Computed values

a (10-10)-oriented AlLa2Pd6 surface (space group P-3m1) (d_slab = 5.0 Å) was studied in HSE12s, where its WF equals 3.6 eV.

Within r2SCAN meta-GGA, a (001)-oriented AuTi2 surface (space group I4/mmm) (d_slab = 16.7 Å) is found to have a WF of 4.2 eV.

A (0001) slab of Nb4W3 (≈13-Å-thick layer, film plane {111} in the underlying cubic frame) was studied in HSE06 hybrid DFT, where its WF equals 4.2 eV.

Within HSE12+SOC, a (001) slab of Ag4Au (around 10 Å thick, {100} surface in the parent cubic setting, substitutional Li on the outermost Ag sites) is found to have a WF of 2.8 eV.

a (101)-oriented Sb2Ti5Zn surface (space group I4/mcm) (d_slab = 11.4 Å) was studied in DFT (PBEsol), where its WF equals 3.8 eV.

Within r2SCAN+D3(BJ), a (110)-oriented Heusler Pd2SnTi surface (d_slab = 6.8 Å) is found to have a WF of 4.4 eV.

Within HSE06 hybrid DFT, a (001) slab of Ag2Au5Pd2 (thickness t ≈ 8 Å (ordered-cell indices), Cu substitution at the outermost Au sites) is found to have a WF of 4.3 eV.

Within DFT (PBEsol), the (11-20) surface of Hf4ZnInC2 (space group P-6m2) (4.9 Å film) is found to have a WF of 3.6 eV.

Within r2SCAN meta-GGA, a (110)-oriented CuTaZn2 surface (space group P4/mmm) (d_slab = 7.9 Å) is found to have a WF of 4.4 eV.

Within vdW-DF2, a (100)-oriented BiIn2Sr surface (space group Pmmn) (d_slab = 9.7 Å) is found to have a WF of 3.8 eV.

The (100) surface of BaPd2Al5 (space group Immm) (10.4 Å film) was studied in r2SCAN meta-GGA, where its WF equals 3.9 eV.

Within r2SCAN+rVV10, a (010)-oriented C3CrTaZr surface (space group Imm2) (d_slab = 8.9 Å) is found to have a WF of 4.0 eV.

a (11-20)-oriented AsN2U2 surface (space group P-3m1) (d_slab = 3.8 Å) was studied in DFT-LDA, where its WF equals 3.3 eV.

The (010) surface of Ta3MoAs3P (space group Cm) (5.0 Å film) was studied in DFT (PBEsol), where its WF equals 4.5 eV.

a (010)-oriented CoNi3Pt2 surface (space group Cm) (d_slab = 5.3 Å) was studied in HISS (remark: doubtful: the cells may differ in a second way, such as a distortion that only some of them made, so their differences needn't come from the stated change), where its WF equals 4.6 eV.

Within HSE06 hybrid DFT, a (10-10) slab of Ir3Ti4 (~13 Å thick, outermost Ti replaced by Nb) is found to have a WF of 3.8 eV.